DFT results

DFT (r2SCAN) run on Mg3Hf3Zr in P63/m, neutral Zr-on-Mg antisite, 28-atom cell finished: mean outward shift of the defect site's first shell of neighbours = -0.002 Å, largest shift of a host atom = 0.067 Å
DFT (PBEsol) run on (010) Ta2NiGe surface in P2_1/m, no. 11, 5.4-Å-thick slab finished: theoretical band gap = 0.00 eV
DFT (PBEsol) run on Ca2Rh4NiB4 in Fmmm, no. 69, Co substitutional on Rh (Co_Rh) (site 1 of 2), 1 out of 12 finished: substitution energy = 0.76 eV
DFT (PBEsol) run on (110) ordered Ta0.5Nb0.5W surface in Fm-3m, no. 225, 4.5-Å-thick slab finished: surface energy = 3.09 J/m²
DFT (r2SCAN) run on TaW3MoN5 in P3m1, no. 156, Cl substitutional on N (Cl_N) (site 1 of 5), 1 out of 20 finished: density of states within about 0.4 eV of the Fermi level = 0.427 states/eV per atom
MACE-MPA-0+D3(BJ) (machine-learned potential) run on HfPt2S3Se3 in P3m1, no. 156, P substitutional on S (P_S) (site 1 of 3), 1 out of 12 finished: substitution energy = 0.28 eV
PBEsol+DMFT run on Sr2RuGa in R3m, no. 160 finished: largest lasting moment of a d shell in the paramagnet = 0.108 μB, largest instantaneous moment of a d shell = 1.379 μB, mass enhancement of the quasiparticles = 1.092
DFT (PBEsol) run on (10-11) hexagonal lanthana surface in P-3m1, no. 164, 5.9-Å-thick slab finished: theoretical smallest direct gap = 2.021 eV [experiment: La2O3 (C-form, Ia-3): optical gap 5.6 eV (film, onset of strong absorption, UV absorption edge)]
vdW-DF-C09 run on IrPTe in P2_1/c, no. 14 finished: hole mass (harmonic mean over directions) = 0.354 m_e
r2SCAN+D3(BJ) run on HfTe5 in Cm, sheet, 1 layer finished: formation energy = -0.37 eV per atom
DFT (PBEsol) run on (110) Ba3Ga2 surface in C2/c, no. 15, 18.4-Å-thick slab finished: surface energy = 0.42 J/m²
hybrid DFT (HSE06) run on (11-20) BaPdAgZn surface in R3m, no. 160, 11.2-Å-thick slab finished: theoretical band gap = 0.00 eV
DFT (r2SCAN) run on (100) ordered Cd0.5Zn0.5S surface in P-4m2, no. 115, 9.8-Å-thick slab finished: electron affinity = 3.93 eV
SevenNet-0 (machine-learned potential) run on La3YTe4O4 in C2 finished: shear modulus (Hill average) = 29.15 GPa, Young's modulus (Hill average) = 78.29 GPa, highest zone-centre vibration of the computed cell = 456.8 cm⁻¹, energy of mixing from LaTeO and YTeO in the Cmce structure = 8.997 meV/atom, Poisson's ratio (Hill average) = 0.343, longitudinal speed of sound in a polycrystal = 4.355 km/s
DFT (r2SCAN) run on Nb2C in P-3m1 finished: bulk modulus = 234 GPa
r2SCAN+rVV10 run on ordered Sn0.4375Ge0.375Si0.1875 in Pm, no. 6, neutral Ge-site vacancy (V_Ge) (site 4 of 6), 32-atom simulation cell, with respect to the elemental phases finished: formation energy = 0.93 eV
DFT-LDA run on (100) rubidium tin trichloride surface in P2_1/m, no. 11, 10.9-Å-thick slab finished: ionization potential = 5.89 eV
DFT (r2SCAN) run on LaCeCuO4 in Cmcm, no. 63 (remark: doubtful) finished: density of states within about 0.4 eV of the Fermi level = 0.381 states/eV per atom
hybrid DFT (HSE06) run on (10-11) ilmenite-type sodium manganese trichloride surface, 16.2-Å-thick slab (remark: doubtful: the result may have an error that comes from the set-up or the analysis) finished: largest spin moment on one atom = 4.619 μB
MACE-MPA-0 (machine-learned potential) run on TiAlCl6 in R-3, no. 148 finished: formation energy = -1.56 eV per atom
LAK run on VCr5 in Cmmm, no. 65 finished: density of states within about 0.4 eV of the Fermi level = 0.535 states/eV per atom
optB88-vdW run on TaWS2Se2 in Cm, no. 8, 2D sheet, 3 layers thick finished: density of states within about 0.2 eV of the Fermi level = 0.484 states/eV per atom
SOGGA run on Ti5Ru3, (110) surface slab, roughly 9 Å in thickness, outermost Ru sites occupied by Fe finished: work function = 4.12 eV
MS-B86bl run on Zr2CoGe in Pmc2_1, no. 26 finished: density of states within about 0.4 eV of the Fermi level = 0.827 states/eV per atom